Calculated properties

r2SCAN meta-GGA gives tetragonal Sr2MnO4 (I4/mmm) (+2.4% biaxial strain in the (100) plane) (remark: not the ground state; without LO-TO splitting) a highest phonon wavenumber at q = 0 (without LO–TO splitting) of 518 cm^-1.